DFT results

Compound	Space group	Method	Reflectance (450 nm) [%]	Reflectance (550 nm) [%]	Reflectance (633 nm) [%]	Reflectance (650 nm) [%]
La2Ir4ZnGa3	P-4m2	r2SCAN	57	54	55	56
RuRhZnSb	F-43m	r2SCAN	41	57	55	54
Y2AuTe	Cmcm	r2SCAN+rVV10	28	34	43	44
Sr2Ru2P2N	No. 12	r2SCAN	41	45	46	46
Y2RhGa	No. 11	r2SCAN	44	52	56	56
CaAu2Zn10	No. 69	r2SCAN	66	72	76	76
PrNi2Sn2	No. 139	r2SCAN	38	40	34	33
SrIrCuGa	R3m	r2SCAN	48	52	57	58
LaAl3Ge3	No. 148	r2SCAN	52	45	45	45
MgZrRh4Zn2	No. 123	r2SCAN	52	53	56	55
Hf3Zr3RhBi2	No. 189	r2SCAN	46	54	54	55
Ba2AuZn6Al	No. 12	r2SCAN	58	60	65	65